r2SCAN gives trivanadium silicide (space group No. 194) a crystal density of 5.735 g cm⁻³, a mean distance to the closest neighbouring atom of 2.599 Å, a cell parameter a of 5.267 Å, a lattice parameter c of 4.360 Å and an average distance from the Si site to its 12 nearest neighbors of 2.653 Å. Experiment gives V3Si (A15, Pm-3n) a density of 5.7 g/cm³.

SCAN predicts that wurtzite aluminium arsenide (space group No. 186) (+3% (0001) biaxial strain) has a lowest ω_opt(Γ) (< 0 if imaginary) of 73.49 1/cm.